DFT results

| Crystal | Space group | Method | Bulk modulus [GPa] |
|---|---|---|---|
| Ni(O2)F | C2221 | r2SCAN+U | 94 |
| Ba2MnUO6 | Fm-3m | r2SCAN+U | 115 |
| AuInSn | P42/mmc | DFT-r2SCAN | 72 |
| Ni2Rh5Pt | I4/mmm | DFT-r2SCAN | 254 |
| C5H8N4O4 | Cc | r2SCAN+rVV10 | 21 |
| C7H8O9PbS | P-1 | r2SCAN+rVV10 | 28 |
| Ba6AsS4 | Cmcm | r2SCAN+rVV10 | 37 |
| tetrathallium mercury hexaiodide | P4/mnc | r2SCAN+rVV10 | 20 |
| Mg2TaN3 | Cmc21 | DFT-r2SCAN | 130 |
| Zr5Zn | P4/mmm | DFT-r2SCAN | 93 |
| Sr3Ca2Sb3 | P63/mcm | r2SCAN+rVV10 | 37 |
| AgCNH2S2 | I-42d | DFT-r2SCAN | 34 |